Computed values

GGA-PBEsol predicts that Sn3Zn3Se5Te [P3m1] has an average volume per atom of 29.2 A^3/atom.
HSE predicts that ZrIrAs [P-43m] (remark: doubtful: it includes the strain energy of another functional's geometry) has a formation energy per atom of -0.70 eV/atom.
HSE06+D3(BJ) gives In3Se4 [R-3m] a formation energy per atom of -0.61 eV/atom.
GGA-PBEsol gives Ca2HfSnPN3 [Pm] an electronic density of states near the Fermi level (within about 0.2 eV) of 0.043 states/eV per atom.
PET-OMat-S (machine-learned potential) predicts that HfPdBi [P-62m] has a formation energy per atom of -0.19 eV/atom.
DD-r2SCANH gives C6H6O7 [P212121] (at 0.5 GPa) a calculated electronic band gap of 8.96 eV.
vdW-DF-C09 gives Ti5SSe5Te4 [P3m1] (on the lattice of Hf5SSe5Te4) an electronic density of states near the Fermi level (within about 0.4 eV) of 0.664 states/eV per atom.
r²SCAN predicts that CaMg5As4 [P-3m1] (+1% biaxial strain in the (0001) plane) has an electron band mass of 0.38 m_e.